DFT results

Th2CH3 [#164]; PBEsol with the coupling to phonons; Sommerfeld coefficient γ: 6.67 mJ/(mol K²)
Hf2Nb4Ag [I4/mmm]; PBEsol with the coupling to phonons; Sommerfeld coefficient γ: 34.62 mJ/(mol K²)
Li5GeSi [#160]; PBEsol with the coupling to phonons; Sommerfeld coefficient γ: 2.99 mJ/(mol K²)
YPt5Al2 [#139]; PBEsol with the coupling to phonons; Sommerfeld coefficient γ: 4.29 mJ/(mol K²)
B19 MoRh; PBEsol with the coupling to phonons; Sommerfeld coefficient γ: 5.18 mJ/(mol K²)
Pd2Bi2Sb [#160]; PBEsol with the coupling to phonons; Sommerfeld coefficient γ: 7.95 mJ/(mol K²)
B2 MgTl [Pm-3m]; PBEsol with the coupling to phonons; Sommerfeld coefficient γ: 3.10 mJ/(mol K²)
ScMg2 [I4/mmm]; PBEsol with the coupling to phonons; Sommerfeld coefficient γ: 9.35 mJ/(mol K²)
TlCu4Se3 [#123]; PBEsol with the coupling to phonons; Sommerfeld coefficient γ: 8.38 mJ/(mol K²)
ScRu2In [#225]; PBEsol with the coupling to phonons; Sommerfeld coefficient γ: 24.02 mJ/(mol K²)
Y2TcH6 [#225]; PBEsol with the coupling to phonons; Sommerfeld coefficient γ: 37.13 mJ/(mol K²)
Th2C2N [#12]; PBEsol with the coupling to phonons; Sommerfeld coefficient γ: 5.84 mJ/(mol K²)